Computed values

Compound & Case & Method & Remark & Ni–O bond length in the adsorbate [Å] \\
\hline
Ni(CH3C(O)CHC(CH2)O)(acac) adsorbed on Al-terminated NiAl(100) & acac: acetylacetonate & rev-vdW-DF2 & some starts fell apart, so it may be short-lived & 1.98 \\